{"formula": "TaNbC2", "sg": "P31m", "xc": "DFT (r2SCAN)", "density of states N(E) averaged over approximately EF ± 0.4 eV [states/eV per atom]": 0.460}
{"formula": "beta-zirconium monosilicide", "case": "Pb substituting for Si (Pb_Si), 1 in 12", "xc": "HISS", "density of states N(E) averaged over approximately EF ± 0.4 eV [states/eV per atom]": 0.268}